First-principles data

At the MS0 level, tetragonal YMoO4 (space group I4_1/amd) shows a total magnetic moment per atom of 0.17 μB/atom.
At the vdW-DF2 level, the (101) surface plane of tetragonal Co3PdNi2 (space group P4/mmm) (slab thickness = 7.3 Å) (remark: doubtful: it includes the strain energy of another functional's geometry) shows a surface energy γ of 1.65 J/m^2.